Fe7O8 in R-3m, -1.5% uniaxial strain along [0001] by LDA => computed band-gap energy 0.0 eV
tetragonal Sr2ZnOsO6 in P4/mmm, tetragonal by PET-OMat-S (machine-learned potential) => compression modulus 116 GPa
Ge3Si3N8 in Pm, +1% biaxial strain in the (100) plane by PBE => maximum first-shell Ge–neighbour separation r_max 1.886 Å, lattice strain perpendicular to the (100) planes -0.782 %
rhombohedral ScAlO3 (scandium aluminate) in R3c, rhombohedral by LDA => c13 100.2 GPa, c33 254.2 GPa, c44 111.4 GPa, polycrystalline Poisson's ratio ν (Hill average) 0.264, longitudinal sound velocity v_l (polycrystalline) 8.991 km/s, polycrystalline shear wave velocity 5.090 km/s; vs experiment: ScAlO3 (perovskite, Pnma): longitudinal speed of sound 10.08 km/s (isotropic aggregate), transverse speed of sound 5.72 km/s (isotropic aggregate value)